{"compound": "trigonal Rb3Li2PuBr9", "space_group": "P-3m1, trigonal", "method": "r2SCAN+rVV10", "unsigned on-site spin magnetic moment (Pu, w/ SOC) [μB]": 3.81}
{"compound": "tetragonal Y5Ir4Ag", "space_group": "P4/mmm, tetragonal", "method": "r2SCAN meta-GGA", "unsigned on-site spin magnetic moment (Ir, w/ SOC) [μB]": 0.22}
{"compound": "trigonal CsLiOsCl6", "space_group": "P312, trigonal", "method": "r2SCAN+rVV10", "unsigned on-site spin magnetic moment (Os, w/ SOC) [μB]": 1.10, "net spin magnetic moment including spin–orbit interaction [μB per formula unit]": 1.86}
{"compound": "trigonal HgFePuO6", "space_group": "P-31c, trigonal", "method": "r2SCAN+U", "unsigned on-site spin magnetic moment (Fe, w/ SOC) [μB]": 3.93, "unsigned on-site spin magnetic moment (Pu, w/ SOC) [μB]": 1.24, "net spin magnetic moment including spin–orbit interaction [μB per formula unit]": 5.94}